Simulation summary

When the Ga(Zr)–Nb(Zr) complex in baddeleyite (ZrO₂) (charge +1, spin 1/2, about C1 symmetry, nucleus: Zr with 7 O at 2.04 to 2.27 Å, 2.27 Å from the atom with the most spin) is calculated with PBEsol on HSE06 geometries (remark: a lower, rearranged state exists; the isotropic part is numerically unsure by about 3 MHz; the isotropic part lacks core polarization), the isotropic ⁹¹Zr HFCC is 8.74 MHz. When the Ga(Hf)–La(Hf) complex in ZrHfO₄ (Pc, no. 7) (polar orthorhombic phase, Hf and Zr in alternate (001) planes, charge -1, spin 1/2, about C1 symmetry, nucleus: Zr with 7 O at 2.05 to 2.24 Å, 2.24 Å from the atom with the most spin) is calculated with r2SCAN on HSE06 geometries (remark: this charge is never the stable one; the isotropic part is numerically unsure by about 3 MHz; the isotropic part lacks core polarization; in a test radical the isotropic part was over 25% off the all-electron value), the isotropic ⁹¹Zr HFCC is 12.1 MHz. We ran HSE06 on a P(Si) center in zircon (ZrSiO₄) (charge 0, spin 1/2, about Cs symmetry, nucleus: Zr with 8 O at 2.19 to 2.33 Å, with the most spin) (remark: hardly checked against measurements for such a metal; this charge is never the stable one; much of the isotropic part may be the PAW potential's error; the isotropic part is numerically unsure by about 3 MHz; the orbital term is left out, and may be large; the isotropic part lacks core polarization) and found that its isotropic ⁹¹Zr HFCC is 161 MHz. When the Zr(Al)–V(N) complex in AlN (charge 0, spin 1, about Cs symmetry, nucleus: Zr with 4 N at 2.10 to 2.86 Å, part of the defect and with the most spin) is calculated with PBEsol on HSE06 geometries (remark: hardly checked against measurements for such a metal; much of the isotropic part may be the PAW potential's error; the isotropic part is numerically unsure by about 3 MHz; the orbital term is left out, and may be large; the isotropic part lacks core polarization), the isotropic ⁹¹Zr HFCC is 14.6 MHz. We ran PBEsol on HSE06 geometries on the S(O)–Zr(Si) complex in alpha-quartz SiO₂ (charge -1, spin 1/2, about C1 symmetry, nucleus: Zr with 3 O at 1.97 to 2.00 Å and 1 S at 2.47 Å, part of the defect and with the most spin) (remark: hardly checked against measurements for such a metal; much of the isotropic part may be the PAW potential's error; the isotropic part is numerically unsure by about 3 MHz; the orbital term is left out, and may be large; the isotropic part lacks core polarization) and found that its isotropic ⁹¹Zr HFCC is -205 MHz. We ran PBEsol on HSE06 geometries on the Li(Ga)–Zr(Ga) complex in monoclinic Ga₂O₃ (charge 0, spin 1/2, on the Ga site with 4 O at a mean 1.84 Å and the Ga site with 6 O at a mean 2.00 Å, about C1 symmetry, nucleus: Zr with 6 O at 1.92 to 2.29 Å, part of the defect, 4.48 Å from the atom with the most spin) (remark: the isotropic part is numerically unsure by about 3 MHz; the isotropic part lacks core polarization) and found that its isotropic ⁹¹Zr HFCC is -0.36 MHz. We ran PBEsol on HSE06 geometries on the Zr(Hf)–Nᵢ complex in monoclinic HfO₂ (P2₁/c, no. 14) (charge +2, spin 1/2, about C1 symmetry, nucleus: Zr with 7 O at 2.07 to 2.29 Å and 1 N at 2.40 Å, part of the defect, 2.4 Å from the atom with the most spin) (remark: the isotropic part is numerically unsure by about 3 MHz; the isotropic part lacks core polarization) and found that its isotropic ⁹¹Zr HFCC is 4.57 MHz. We ran DD-PBE0 on HSE06 geometries on a Zr(Ga) center in GaAs (charge 0, spin 1/2, about D2 symmetry, nucleus: Zr with 4 As at 2.61 Å, part of the defect and with the most spin) (remark: hardly checked against measurements for such a metal; much of the isotropic part may be the PAW potential's error; the isotropic part is numerically unsure by about 3 MHz; the orbital term is left out, and may be large; the isotropic part lacks core polarization) and found that its isotropic ⁹¹Zr HFCC is 55.4 MHz.